DFT results

LDA predicts that NbIrCo (space group P6$_3$/mmc, #194) has a calculated electronic band gap of 0.00 eV.

PBEsol gives a (001)-oriented film of Au$_4$Ag$_3$In$_2$ (about 8 Å thick (on the ordered crystal's own axes)) a vacuum work function of 4.47 eV.

GAM predicts that the (010) surface of Mg$_6$SSe$_5$ (space group C2/m, #12) (17.2 Å film) has an electron affinity (EA) of 3.82 eV.

PBEsol gives the (11$\bar{2}$0) surface of La$_2$PAs (space group R$\bar{3}$m, #166) (6.4 Å film) a D(E) averaged from about 0.2 eV below to about 0.2 eV above E$_F$ of 0.580 states/eV per atom.

HSE06 gives the (010) surface of K$_2$PtSb$_2$ (space group Cmcm, #63) (14.5 Å film) a calculated E$_g$^dir of 1.139 eV.

LDA predicts that Sc$_3$PtGa$_2$Al$_3$ (space group P$\bar{6}$2m, #189) has a D(E) averaged from about 0.4 eV below to about 0.4 eV above E$_F$ of 0.301 states/eV per atom.

PBEsol predicts that MgZn2Se3 (space group I-4m2) has an enthalpy of formation of -0.84 eV per atom.

vdW-DF2 gives the (100) surface of TlInF$_3$ (space group I4/mmm, #139) (4.3 Å film) a calculated electronic band gap of 3.30 eV.